Calculations on Mg₃SnSeTe₃ (R3m) with HISS yield a calculated E_gap of 0.8 eV.